Calculated properties

[r²SCAN] Y3WB7 in Cmcm: real part of the dielectric function at 633 nm = 8.0, imaginary part of the relative permittivity at 633 nm = 13
[r²SCAN] Sr₂RhPd₃In₄ in P4̄m2: real part of the dielectric function at 633 nm = -11, imaginary part of the relative permittivity at 633 nm = 11
[r²SCAN] LaGaC in C2/m: real part of the dielectric function at 633 nm = 0.88, imaginary part of the relative permittivity at 633 nm = 18
[r²SCAN] MgIn₃Sn₄ in P4/mmm: real part of the dielectric function at 633 nm = -38, imaginary part of the relative permittivity at 633 nm = 24
[r²SCAN] NiCu3 in C2/m: real part of the dielectric function at 633 nm = -11, imaginary part of the relative permittivity at 633 nm = 18
[r²SCAN] Ta₃Nb₄Au in Pmmm: real part of the dielectric function at 633 nm = -7.6, imaginary part of the relative permittivity at 633 nm = 21
[r²SCAN] BaAu₂Zn in R3̄m: real part of the dielectric function at 633 nm = -8.2, imaginary part of the relative permittivity at 633 nm = 12
[r²SCAN] Pd₆Cu₂Zn in C2/m: real part of the dielectric function at 633 nm = -11, imaginary part of the relative permittivity at 633 nm = 19
[r²SCAN] Mg₁₄AgGa in Amm2: real part of the dielectric function at 633 nm = -33, imaginary part of the relative permittivity at 633 nm = 10
[r²SCAN] Cu₃AsO₄ in I4̄2m: real part of the dielectric function at 633 nm = 3.4, imaginary part of the relative permittivity at 633 nm = 3.4
[r²SCAN] Y₅Ru₄Ga in P4/mmm: real part of the dielectric function at 633 nm = -1.6, imaginary part of the relative permittivity at 633 nm = 12
[r²SCAN] LaPtAg in Pnma: real part of the dielectric function at 633 nm = -0.78, imaginary part of the relative permittivity at 633 nm = 12